Computed values

Within DFT-PBEsol, a neutral niobium monovacancy (V$_{Nb}$) (next to 3 C and 1 N) in trigonal Nb$_{2}$CN (P3m1) (36-atom supercell) is found to have a mean outward shift of the defect site's first shell of neighbours of 0.151 Å and a largest shift of a host atom of 0.416 Å. Within DFT-PBEsol, an antimony dopant on a zirconium site (Sb$_{Zr}$) in a sheet of ZrTiNTe$_{2}$ (1/7 substitution) is found to have a substitution energy of 4.82 eV. Measurements on bulk Al2O3 (θ, C2/m) find a band gap of 7.4 eV. The (001) surface of theta-Al2O3 (C2/m) (22.0 Å film) was studied in HSE06@PBE, where its calculated band gap equals 4.58 eV. The (100) surface of orthorhombic GaIn$_{2}$P$_{3}$ (Imm2) (slab thickness = 6.0 Å) was studied in DFT (LDA), where its electron affinity equals 5.01 eV. rhombohedral ZnMnTe$_{2}$ (R3m) was studied in DFT-PBEsol (remark: not the ground state), where its volume equals 29.2 Å³/atom. A 2D sheet of rhombohedral ZnPbSeTe (R3m) (2L) was studied in PET-MAD-S 1.6+D3(BJ) (machine-learned potential), where its cleavage energy equals 0.28 J/m2. The (111) surface of fluorite-type CoSi$_{2}$ (Fm$\bar{3}$m) (slab thickness = 9.3 Å) was studied in PET-OMat-S (machine-learned potential), where its surface energy equals 1.28 J/m2. Measurements on bulk Ga0.5In0.5P (CuPt-ordered, R3m) find a band gap of 1.85 eV (298 K, ordered alloy, smallest gap observed). The (11-20) surface of CuPt-ordered InGaP2 (R3m) (8.0 Å film) was studied in HSE06@PBE, where its calculated band gap equals 1.96 eV. Within RPBE, the (100) surface of tetragonal Fe$_{2}$BaPAs (I4mm) (slab thickness = 7.8 Å) (remark: doubtful: it includes the strain energy of another functional's geometry) is found to have a surface energy of 1.28 J/m2. Si2P2S (Cmc21) was studied in DFT-PBE, where its calculated smallest direct gap equals 1.445 eV. Within DFT-PBEsol, a (110)-oriented slab of SnPbTe$_{2}$ (~10 Å slab cut parallel to {100} of the cubic parent structure, with Pt occupying the outermost Sn sites) is found to have a mean distance to the nearest neighbour of 2.950 Å, a height between the outermost atoms of 6.199 Å and a distance from a replaced site to the nearest atom of the rest of the film of 2.644 Å. Within SevenNet-0 (machine-learned potential), tetragonal Cu$_{2}$SiO$_{4}$ (I4$_{1}$/amd) is found to have a formation energy of -1.44 eV/atom. rhombohedral YLaB$_{6}$C$_{6}$ (R3m) was studied in optB88-vdW (remark: doubtful: it includes the strain energy of another functional's geometry), where its energy of mixing from LaB3C3 and YB3C3 in the R3m structure equals 43.88 meV/atom. The (11$\bar{2}$0) surface of rhombohedral Al$_{2}$NP (R3m) (slab thickness = 6.9 Å) was studied in DFT-HSE06, where its ionization energy equals 5.79 eV. Within DFT (LDA), the (001) surface of Ge-III (H-terminated 10.5 Å slab) is found to have an electron affinity of 3.53 eV. Within PBE+D4, InGa3As4 (P3m1) (remark: doubtful: it includes the strain energy of another functional's geometry) is found to have a formation energy of -0.24 eV/atom.